DFT results

Co2Cu3 intermetallic (#12); r²SCAN; magnetization M: 0.70 μB/atom
Cu2MoBr6 (copper molybdenum bromide) (#148); r2SCAN+D3(BJ); magnetization M: 0.22 μB/atom
CuC4N2H4Cl2 (#12), freestanding sheet, 2-layer-thick film; BEEF-vdW; magnetization M: 0.08 μB/atom
LuFe2Si2 (lutetium iron silicide) (#139), (100) face, 7.7 Å thick layer; r²SCAN; magnetization M: 0.76 μB/atom